First-principles data

Within r2SCAN, hydrogen interstitial defect in a-Ga-Zn-O, Ga/Zn = 1/5 (charge -1, hydroxyl O bonded to Zn at 2.16, 2.19 and 2.19 Å, next O at 2.1 Å from H) (remark: a learned potential made the glass; this method's wavenumbers just missed their lab check) is found to have a harmonic O-H stretch wavenumber of 3609 cm-1, a O-H bond length of 0.974 Å and a Bader charge of H of 0.59 e.
The reaction Ru(chd)(CO)2* + H2 → Ru(chd)(CO)2(H2) (which leaves the surface) on amorphous SiO2 with 4.1 OH per nm², carrying the product of Ru(chd)(CO)3 → Ru(chd)(CO)2* + CO (lateral cell area: 1.45 nm²) was studied in rev-vdW-DF2//r2SCAN+rVV10 (remark: not checked against measurements; a higher saddle may lie on the way; one patch of a glass that a learned potential made; the precursor's own reaction is doubtful; the slab has a lower form), where its activation barrier (from the adsorbed state) equals 0.20 eV, its transition-state energy (relative to the separated reactants) equals 0.21 eV and its largest barrier from a minimum on the path itself equals 0.27 eV.
Within ωB97M-V/SMD//B3LYP-D4, the third transition state in the aqueous cleavage of the Si-H bond of Si-H on the dimer of a nine-atom cage cut from Si(100) and capped with H (a cluster model of silicon) by F⁻ (3 further explicit waters, etchant at 1 mol/L, associative path; at this point: Si-H breaks and H transfer) is found to have a Si-H Wiberg bond order (bond to the leaving group) of 0.18, an intrinsic atomic orbital charge on the central Si of 0.58 e and an intrinsic atomic orbital charge on the leaving H of -0.31 e.
Within r2SCAN+rVV10, a lone silicon adatom on bare cubic-phase TaN(100) with a distorted structure (remark: this method missed its lab check on barriers; the adatom is metastable, as it's lower once it enters or rearranges the surface; it may sink or react before it hops; the slab's magnetism may be an artefact; a soft, vacancy-free slab, unlike the real crystal) is found to have a hopping diffusion barrier in the easiest direction of 1.311 eV and a hopping diffusion barrier in the second easiest direction of 1.315 eV.
Within scalar-relativistic r2SCAN, the copper–lead neutral-atom pair in isolation (lowest-energy state found, with respect to the isolated atoms) (remark: not checked against measurements; lacks spin-orbit coupling, which matters here) is found to have an interaction energy (1 Å apart) of 198.3 eV, an interaction energy (1.1 Å apart) of 124.7 eV, an interaction energy (1.2 Å apart) of 78.05 eV, an interaction energy (1.3 Å apart) of 48.91 eV, an interaction energy (1.4 Å apart) of 30.59 eV and an interaction energy (1.5 Å apart) of 18.95 eV.
The reaction AsH3(g) → AsH2* + H* (dissociative adsorption) at two neighbouring rebonded atoms at a step's foot (bare Si and bare Si) on clean Si(001)-(2×1) terraces separated by rebonded SB steps (4.73 nm² slab cell) was studied in rev-vdW-DF2//r2SCAN+rVV10 (remark: not checked against measurements; the steps were kept buckled, though a level form with spins is lower in some methods), where its adsorption energy before reaction (negative if bound) equals -0.48 eV.
gaseous Ir(acac)(C2H4)⁺ (doublet, cation of: (acetylacetonato)(ethylene)iridium) was studied in ωB97X-D3(BJ), where its shortest Ir-O distance (center to ligand) equals 1.937 Å, its longest Ir-O distance (center to ligand) equals 1.982 Å, its Ir-C distance (center to ligand) equals 2.142 Å, its smallest C2H4-Ir-O angle equals 89 degrees, its largest C2H4-Ir-O angle equals 176 degrees and its O-Ir-O angle equals 95 degrees.
Within rev-vdW-DF2, the reaction H2* → 2 H* on Mo(110) precovered with 8.0 O per nm² (1.12 nm² cell) (remark: not checked against measurements) is found to have a reaction energy (each species adsorbed separately) of -0.83 eV.